crystal; symmetry; case; theory; calculated band gap [eV]
InAl5As6; Cm; on the lattice of InAl5P6; HSE06@PBE; 2.08
cobalt nickel silicide CoNi4Si10; I4/mmm, No. 139; uniaxial strain ∥ [100]: -3%; LDA; 0.00
HfOs; Pm-3m; +2% biaxial strain in the (111) plane, other dimensions held; rev-vdW-DF2; 0.00
Sr-Al compound SrAl4; I4/mmm, No. 139; (110) in-plane biaxial strain of +3%; revPBE; 0.00